## Fe1 Ti2 in I4/mmm, (100) surface plane, 8.9 Å film
r²SCAN results
remark: doubtful
net moment: 0.56 μB/atom

## CaMgAg4 in F-43m, Au substituting for Mg, 1 in 4
HSE06 results
density of states within about 0.4 eV of the Fermi level: 0.362 states/eV per atom